{"compound": "SrIn2As2", "space_group": "P63/mmc, No. 194", "method": "DFT-r2SCAN", "formation energy [eV/atom]": -0.81}
{"compound": "Ba3VO3(BO3)", "space_group": "P-1", "method": "r²SCAN+U", "formation energy [eV/atom]": -2.92}